{"compound": "Ag1 Cl6 Co1 Pd1", "space_group": "Cm", "method": "r2SCAN+U", "remark": "the magnetic order is undecided", "total magnetic moment per atom [μ_B/atom]": 0.44}